Computed values

DFT (PBEsol) predicts that the (101) surface of Cu2GeSe4 [I-42m] (4.8 Å thin film) has a work function Φ of 5.65 eV.

PBEsol+D3(BJ) gives the (010) surface of ordered In0.75Ga0.25N [Cm] (6.9 Å thin film) (remark: doubtful: it includes the strain energy of another functional's geometry) a surface energy per unit area of 1.79 J/m2.

r²SCAN+rVV10 gives CGeSn14 [F-43m] an enthalpy of formation of 0.23 eV/atom.

HSE06@PBE gives the (10-10) surface of Cd3MgO6Zn2 [P31m] (15.2 Å thin film) a computed band-gap energy of 2.09 eV.

DFT (PBEsol) predicts that the (010) surface of CoCuGeSi [Pmc21] (11.5 Å thin film) has a surface energy per unit area of 1.72 J/m2.

mBJ gives AlGaIn2O6 [Cm] a computed band-gap energy of 3.28 eV.

DFT (PBEsol) gives a substitutional germanium impurity at the indium site in InP (1/27 substitution) (remark: doubtful) an energy of substitution of 0.94 eV.

DFT (LDA) predicts that the (111) surface of Na2Te [Fm-3m] (12.3 Å thin film) has a VBM depth below vacuum of 4.32 eV.